1. CrB-type calcium monosilicide (Cmcm), (001)-oriented surface, 3.9 Å thick film: MACE-MPA-0 (machine-learned potential) E_surf 0.74 J/m²